Computed values

At the PBEsol level, CuCrS2 (space group R3m) shows a density ρ of 4.87 g/cc.

According to r2SCAN, monoclinic Ca₆Bi₂O₉ (space group P2) has a density ρ of 5.03 g/cc, a decomposition energy (negative if stable) of 70 meV per atom and an atomization energy per atom of 5.10 eV atom⁻¹.

According to r2SCAN, ScNbMn2Si2 (space group P-62m) has a density ρ of 5.48 g/cc, a decomposition energy (negative if stable) of 32 meV per atom, an atomization energy per atom of 4.99 eV atom⁻¹ and an electronic DOS g(EF) of 0.60 per eV per atom.

At the r2SCAN level, Na₂ZnAlF₇ weberite shows a density ρ of 3.44 g/cc, a decomposition energy (negative if stable) of 7 meV per atom and an atomization energy per atom of 4.45 eV atom⁻¹.